reaction Ru(EtCp)(dmpd)* → Ru(dmpd)* + (EtCp)* on Ru(0001) precovered with 10.1 H per nm², 1.59 nm² cell, dmpd: 2,4-dimethylpentadienyl by RPBE//rev-vdW-DF2 (remark: the layer rearranges into a higher form than its reference, and a lower one may exist; the search may have missed a lower arrangement of the layer; DFT didn't follow the whole path; the saddle is mainly another motion than the bond's breaking; the clean surface's value is doubtful) => transition-state energy relative to that on the clean surface, both referenced to the gas phase 0.79 eV
decomposition of surface-bound CH3CH2I to surface-bound CH2CH2I and H on Mo(110) with 2.7 coadsorbed CH2CHCH2 per nm², 1.12 nm² of surface per periodic cell by optB88-vdW//rev-vdW-DF2 (remark: the same calculation in rev-vdW-DF2 missed its lab check on clean surfaces' barriers; the barrier may be too high, as the path starts above the reactants' lowest state; the clean surface's value is doubtful; the saddle is mainly another motion than the bond's breaking; further bonds break past the saddle) => transition-state energy relative to that on the clean surface, both referenced to the gas phase 0.51 eV